formula & space group & method & formation energy [eV per atom] & experimental value \\
\hline
WO$_{3}$ (tungsten(VI) oxide) & Pnma, no. 62 & r²SCAN+U & -2.12 & WO3 (monoclinic, P21/c): formation enthalpy -842.7 kJ/mol (298 K) \\
CuScHf3Ge4Se12 & P21 & r²SCAN+D4 & -0.98 & - \\
Zr$_{2}$(OH)$_{2}$C & R$\bar{3}$m, no. 166 & r²SCAN+D4 & -1.59 & - \\
KZr$_{2}$OTe$_{2}$ & P4/mmm, no. 123 & r²SCAN+rVV10 & -1.73 & - \\